Within r2SCAN meta-GGA, CsIrO3 [P63/mmc] is found to have a heat of formation of -1.19 eV/atom.

Within r²SCAN+rVV10, Sb4ScY3 [Pm-3m] is found to have a modulus of elasticity in shear of 41 GPa and an elastic modulus (E) of 101 GPa.

Within r2SCAN meta-GGA, HgZn17PdTe18 [Pmn21] is found to have a crystal density of 5.86 g cm⁻³, a decomposition energy ΔE_d (compound minus competing phases) of 35 meV atom⁻¹ and a cohesive energy E_c of 2.41 eV/atom.

The (112) surface of Cu2NiSiTe4 [I-42m] was studied in RPBE, where its RPBE ΔE_ads(*H) equals 0.25 eV.

Mg15S12Se2Te [Imm2] was studied in r2SCAN meta-GGA, where its magnetic moment equals 0.00 μB/atom.

Within r2SCAN meta-GGA, Co2HfSi [Cmcm] is found to have a bulk modulus of 175 GPa.

Within r2SCAN meta-GGA, AsLa3S2 [I4/mmm] is found to have a heat of formation of -2.24 eV/atom.

LuNi4Si [Cmmm] was studied in r2SCAN meta-GGA, where its magnetic moment equals 0.00 μB/atom.